Calculated properties

Task: estimate the PET-MAD (a learned potential) result for oxygen on Rh(111) at +2% strain.
Answer: adsorption energy of oxygen at a coverage of 1/4 ML -3.10 eV, adsorption energy of oxygen on increasing the coverage from 1/4 to 1/2 ML -2.54 eV, differential adsorption energy of oxygen on going from 1/2 to 1 monolayer -1.61 eV and perpendicular O–substrate stretch at θ = 1/4 ML 491 cm⁻¹

Q: What does the mean of r²SCAN and BEEF-vdW give for oxygen on Ni(111)?
A: The adsorption energy of oxygen at a coverage of 1/4 ML is -2.38 eV, the adsorption energy of oxygen on increasing the coverage from 1/4 to 1/2 ML is -1.38 eV, the differential adsorption energy of oxygen on going from 1/2 to 1 monolayer is 0.184 eV, the Φ(1/4 ML) − Φ(clean) is 0.91 eV, the perpendicular O–substrate stretch at θ = 1/4 ML is 510 cm⁻¹ and the ΔE for exchanging the top two layers in the presence of oxygen is 0.00 eV/atom.

Task: estimate the BEEF-vdW (Quantum ESPRESSO, free layers: 2, layers: 4) result for an O-covered Pd monolayer on Pd/Nb(110) under a strain of +2%.
Answer: adsorption energy of oxygen at a coverage of 1/4 ML -1.13 eV, adsorption energy of oxygen on increasing the coverage from 1/4 to 1/2 ML -0.727 eV and differential adsorption energy of oxygen on going from 1/2 to 1 monolayer 0.206 eV

Task: estimate the r²SCAN (our DFT code, four layers) result for oxygen on a monolayer of Os on Ir(111).
Answer: adsorption energy of oxygen at a coverage of 1/4 ML -2.72 eV and Φ(1/4 ML) − Φ(clean) -0.052 eV

Q: What does PET-MAD (a learned potential, free layers: 4, layers: 7) give for an O-covered Pb monolayer on Pb/Y(0001) under a strain of +5.5%?
A: The adsorption energy of oxygen at a coverage of 1/4 ML is -2.57 eV, the adsorption energy of oxygen on increasing the coverage from 1/4 to 1/2 ML is -2.04 eV, the differential adsorption energy of oxygen on going from 1/2 to 1 monolayer is -2.32 eV and the perpendicular O–substrate stretch at θ = 1/4 ML is 205 cm⁻¹.

Q: What does HSE06 (our DFT code) give for O/Sc(0001)?
A: The adsorption energy of oxygen at a coverage of 1/4 ML is -6.79 eV, the adsorption energy of oxygen on increasing the coverage from 1/4 to 1/2 ML is -6.73 eV, the differential adsorption energy of oxygen on going from 1/2 to 1 monolayer is -6.64 eV and the Φ(1/4 ML) − Φ(clean) is -0.27 eV.

Q: What does the mean of r²SCAN and BEEF-vdW give for O/Al(1 ML)/Pt/Ru(0001) (ε = -0.5%)?
A: The adsorption energy of oxygen at a coverage of 1/4 ML is -4.61 eV, the adsorption energy of oxygen on increasing the coverage from 1/4 to 1/2 ML is -4.72 eV, the differential adsorption energy of oxygen on going from 1/2 to 1 monolayer is -5.08 eV, the Φ(1/4 ML) − Φ(clean) is 0.26 eV, the perpendicular O–substrate stretch at θ = 1/4 ML is 466 cm⁻¹ and the ΔE for exchanging the top two layers in the presence of oxygen is 1.9 eV/atom.

Task: estimate the BEEF-vdW (VASP, free layers: 2, k points: 12, layers: 4) result for chemisorbed oxygen on Ag/Al(111) capped with one monolayer of Al (-1.5% strain).
Answer: adsorption energy of oxygen at a coverage of 1/4 ML -4.20 eV, adsorption energy of oxygen on increasing the coverage from 1/4 to 1/2 ML -4.57 eV, differential adsorption energy of oxygen on going from 1/2 to 1 monolayer -4.92 eV, Φ(1/4 ML) − Φ(clean) 0.11 eV and perpendicular O–substrate stretch at θ = 1/4 ML 385 cm⁻¹